Calculated properties

Formula  Space group  Case  Method  Remark  Substitution energy [eV]
4H-carborundum  P6₃mc  Nb_{Si} (site 1 of 2), site fraction 1/16  PBEsol  -  3.38
YbMgSn  P31m  Ga substituting for Sn (next to 3 Mg and 6 Yb), 1 in 9  PBEsol  -  0.52
Zr₃Lu₄O₁₂  P-1  Hf_{Zr} (site 2 of 2), site fraction 1/6  PBEsol  -  -0.12
Y2Sc3AlN6  C2  Ga substituting for Sc (site 2 of 3), 1 in 9  r2SCAN  -  3.99
TiWC₂  Pmm2  Ta_{Ti}, site fraction 1/8  r2SCAN+SOC  -  -0.22
Sc2Hf2Ir3  R-3m  Ag substituting for Ir (11-fold site), 1 in 21  optB88-vdW  doubtful: it includes the strain energy of another functional's geometry  2.69
Ga3Al2P2As3  Cm  Pb substituting for Al (site 2 of 2), 1 in 6  HSE06  doubtful: it includes the strain energy of another functional's geometry  2.73
ordered Ga₀.₄Al₀.₆P  C2  Si_{Al} (site 2 of 2), site fraction 1/9  mBEEF  doubtful: it includes the strain energy of another functional's geometry  2.35
KGeTe₃  P-1  Sr_{K}, site fraction 1/6  r2SCAN+SOC  doubtful: it includes the strain energy of another functional's geometry  -0.87
wurtzite CdSe  P63mc  Hg substituting for Cd, 1 in 18  r2SCAN+D3(BJ)-ATM  doubtful: it includes the strain energy of another functional's geometry  1.04
Ni₂PdSc₃  P4/mmm  Fe_{Ni}, site fraction 1/8  PBEsol  -  0.70
Ti₃ScMg₂S₈  R-3m  N_{S} (next to 1 Mg and 3 Ti), site fraction 1/16  r2SCAN  -  0.74
ZnAg₃Y₄  P4/mmm  Sn_{Zn}, site fraction 1/4  SevenNet-l3i5 (machine-learned potential)  -  -0.79
RhSn2  I4/mcm  Bi substituting for Sn, 1 in 16  PBEsol  -  0.64
Ba3PtAs4  C2/m  Co substituting for Pt, 1 in 5  r2SCAN+rVV10  doubtful  1.02
MnK₂Cl₄Br₂  I4/mmm  In_{Mn}, site fraction 1/4  OFR2  doubtful: it includes the strain energy of another functional's geometry  0.90
PdTa₂S₆  C2/m  Zr_{Ta}, site fraction 1/6  vdW-DF-cx  doubtful: it includes the strain energy of another functional's geometry  -0.90
CsRbH2  P4/mmm  Ba substituting for Cs, 1 in 8  r2SCAN+rVV10  doubtful: it includes the strain energy of another functional's geometry  0.92
RuMgBa₂O₆  Fm-3m  Os_{Ru}, site fraction 1/4  r2SCAN-L  not the ground state; doubtful: it includes the strain energy of another functional's geometry  -0.77
titanium(IV) oxide-B  -  Pd_{Ti} (5-fold site), site fraction 1/12  PBEsol  -  8.94
β-gallium monoselenide  -  Nb_{Ga}, site fraction 1/16  rev-vdW-DF2  -  2.18
ordered TaWSe₃.₅Te₀.₅  Pm  Nb_{Ta} (next to 5 Se and 1 Te), site fraction 1/4  PET-OMat-S (machine-learned potential)  doubtful: it includes the strain energy of another functional's geometry  -0.16
Nb10Si7  P-31m  Zn substituting for Si (6-fold site), 1 in 14  r2SCAN  -  1.40
Ca2IrSn8  P4/mmm  Sr substituting for Ca, 1 in 8  LAK  doubtful: it includes the strain energy of another functional's geometry  -0.19